{"compound": "In5GaN3PAs2", "space_group": "Cm", "method": "hybrid DFT (HSE06)", "remark": "doubtful: it includes the strain energy of another functional's geometry", "E_mix (ref. In6N3PAs2 and Ga6N3PAs2, both P31m) [meV atom⁻¹]": -44.05}